DFT results

1. amorphous indium gallium zinc oxide with an atomic ratio of In:Ga:Zn = 5:1:3, O atom (bonded to 4 In; 3.08 Å from the defect) at interstitial H (charge -1; as a hydroxyl; nearest metals In at 2.5 Å, In at 2.6 Å, In at 2.6 Å, In at 2.7 Å and Zn at 3.4 Å): HSE06 on r²SCAN geometries (remark: such values missed their lab check; a learned potential made the glass; it may ionize in a larger cell; metals trap two of the electrons, and in HSE06 such forms are almost never as stable as charge +1; includes a lasting rearrangement of the glass) quadrupole coupling C_Q of ¹⁷O 2.83 MHz
2. decomposition of adsorbed TaI2 to adsorbed TaI and adsorbed I on the nitrogen-terminated (10-11) face of ε-TaN: rev-vdW-DF2 Ta-I distance in the transition state (breaking bond) 3.39 Å, magnitude of the transition state's imaginary frequency (rigid slab) 34 cm-1, net Bader charge on the adsorbate in the transition state 0.26 e, zero-point correction to the forward barrier -0.01 eV
3. InGaZnO4 (amorphous, low density, 4.75 g/cm³), O atom (neighbours Ga at 1.86 Å (which has 4 O), Ga at 1.95 Å (4 O), In at 2.05 Å (5 O)), defect-free, quenched sample 1, 1 eV broadening, energy scale calibrated to ZnO's measured peak: r²SCAN with a full core hole (remark: such values missed their lab check; a learned potential made the glass) onset of the O K-edge absorption (where the cross-section reaches 0.25 Mb) 531.96 eV, centroid of the O K-edge absorption (over 528 to 548 eV) 538.53 eV, peak energy of the O K-edge absorption (1st of 2 peaks) 534.6 eV, peak energy of the O K-edge absorption (2nd of 2 peaks) 538.4 eV
4. gas-phase ligand exchange Mo(CH2CHCH2)Cp(CO)2 + Al(CH3)3 → Mo(CH2CHCH2)(CH3)(CO)2 + Al(CH3)2Cp: ωB97M-V//ωB97X-D3(BJ) (remark: not checked against measurements) reaction enthalpy at 298 K 220.4 kJ/mol, Gibbs energy of reaction at 100 °C and 1 bar 205.7 kJ/mol, Gibbs energy of reaction at 200 °C and 1 bar 201.3 kJ/mol, Gibbs energy of reaction at 300 °C and 1 bar 196.8 kJ/mol, Gibbs energy of reaction at 400 °C and 1 bar 192.2 kJ/mol
5. polar orthorhombic Hf0.5Zr0.5O2 with Ge substituting for 6.25% of the cations, (111) film at +2% biaxial strain, one quasi-random Hf15Zr15Ge2O64 cell, lowest unconstrained path found for polarization reversal in 32 formula units: HSE06 on r²SCAN+rVV10 geometries (remark: not checked against measurements) switching barrier 19.3 meV per formula unit
6. polar orthorhombic (Pca21) HfO2 with Pb on 6.25% of the cation sites and compensating vacancies on 3.12% of the O sites, stress-free, one quasi-random Hf30Pb2O62 cell, uniform polarization reversal through the tetragonal structure: r²SCAN+rVV10 (remark: not checked against measurements; the tetragonal structure is distorted) switching barrier 97.1 meV per formula unit, energy of the reversed state relative to the start, with the dopants left in place 89.2 meV per formula unit, spontaneous polarization (half the charge switched along c) 43.0 μC/cm²
7. bare (0001) face of ruthenium, reaction Mo(cht)(CO)3 → Mo(cht)(CO)2* + CO* (Mo(cht)(CO)3 = tricarbonyl(cycloheptatriene)molybdenum), 1.01 nm² cell: RPBE//r²SCAN+rVV10 (remark: r2SCAN+rVV10 missed its lab check on barriers; a higher saddle may lie on the way; a lower path may exist; the adsorbed molecule has a nearly broken bond) activation barrier (from the adsorbed state) 0.47 eV
8. C on Cl's site in free-standing monolayer ZrNCl (β): r²SCAN+rVV10 (remark: not checked against measurements) formation energy when neutral (from graphite and Cl2 gas) 7.00 eV
9. In-Zn-O in the amorphous phase (In:Zn at. ratio 2:1), In atom (bonded to 6 O; 3.84 Å from the defect) at interstitial H (charge +1; as a hydroxyl; nearest metals Zn at 2.3 Å, In at 2.6 Å, In at 2.6 Å, Zn at 2.6 Å and In at 2.9 Å): r2SCAN (remark: not checked against measurements; a learned potential made the glass; without the cell's charged background, about 0.2 eV higher per unit of positive charge; with the core hole its sign may differ) initial-state In 1s binding-energy shift (relative to its element's mean in the defect-free film) 0.16 eV, initial-state In 1s binding-energy shift (relative to the same atom without the defect) 0.15 eV
10. loss of one H atom from adsorbed PH2 to the Al/Co-terminated CoAl(110) surface, leaving PH* and H*: r²SCAN+rVV10//rev-vdW-DF2 (remark: not checked against measurements; the slab's lower magnetic state isn't used) reaction energy (each species adsorbed separately) -0.41 eV
11. Ge(100)-(2×1), with one H on each dimer atom, etch step (*Ge)2(*GeH)GeH + HF(g) + H2O(g) → (*Ge)2(*GeH)GeF + H2(g) + H2O(g) (HF replacing H, with H2O as the proton's relay), 1.28 nm² cell: HSE06-D3(BJ)//r²SCAN+rVV10 (remark: its k-points omit Γ, so the gap may be too wide) calculated gap of the thin slab with its surface states (before the step) 1.74 eV, highest occupied level of the slab (before the step, relative to vacuum) -5.12 eV, lowest unoccupied level of the slab (before the step, relative to vacuum) -3.38 eV, calculated gap of the thin slab with its surface states (at the transition state) 1.74 eV, calculated gap of the thin slab with its surface states (after the step, with any gaseous product gone) 1.75 eV, highest occupied level of the slab (after the step, with any gaseous product gone, relative to vacuum) -5.41 eV
12. gaseous SiMe2(OEt), name: ethoxodimethylsilicon: ωB97M-V//ωB97X-D3(BJ) Si 3p share of the extra electron's orbital in the relaxed anion 53 %, Si 3s share of the extra electron's orbital in the relaxed anion 21 %, H 1s share of the extra electron's orbital in the relaxed anion 7 %, C 2p share of the extra electron's orbital in the relaxed anion 6 %, O 2p share of the extra electron's orbital in the relaxed anion 6 %, share of the extra electron's orbital in the relaxed anion that lies outside the free atoms' occupied shells 5 %
13. monoclinic hafnium dioxide in P2_1/c, #14, sodium substitutional on hafnium (Na(Hf)), charge -2, spin 1/2, about C1 symmetry, nucleus: Hf with 7 O at 2.03 to 2.31 Å, 2.04 Å from the atom with the most spin: HSE06 (remark: this charge is never the stable one) net spin on the atom (in its Voronoi cell) -0.015 electrons, net s spin on the atom (in its PAW sphere) -0.001 electrons, net p spin on the atom (in its PAW sphere) -0.001 electrons, net d spin on the atom (in its PAW sphere) -0.015 electrons
14. amorphous In-Ga-Zn oxide (In:Ga:Zn = 4:2:3), O atom (bonded to 2 In and 1 Zn; 2.75 Å from the defect) at an O vacancy (charge +2; the missing O was bonded to 1 Ga and 2 Zn; nearest metals Zn at 2.0 Å, Ga at 2.1 Å, Zn at 2.3 Å, In at 3.5 Å and Ga at 3.6 Å): r2SCAN (remark: not checked against measurements; a learned potential made the glass; without the cell's charged background, about 0.2 eV higher per unit of positive charge; with the core hole its sign may differ) initial-state O 1s binding-energy shift (relative to its element's mean in the defect-free film) -0.34 eV, initial-state O 1s binding-energy shift (relative to the same atom without the defect) 0.32 eV
15. silanol-terminated SiO2 (α-cristobalite, (101) face) with 4.9 single ≡Si–OH sites per nm², C atom (in a molecule with no bond to the surface; bonded to H and 2 N; C-N 1.32 to 1.36 Å) of intact adsorbed 1,2,4-triazole, coverage 0.61 per nm²: PBEsol ΔSCF on r²SCAN+rVV10 geometries (remark: its lab check passed, but had no case like this) core-level C 1s binding energy (from the vacuum level of the adsorbate-free surface, calibrated to one measured line) 292.52 eV
16. β-Si3N4(0001) with 6.0 F and 6.0 NH per nm², band of the bend of NH bonded to two Si (mixed with the antisymmetric Si-N stretch of NH bonded to two Si; 9 modes per cell), 1.5 nm² cell: r²SCAN+rVV10 share of the named motion in the band 79 %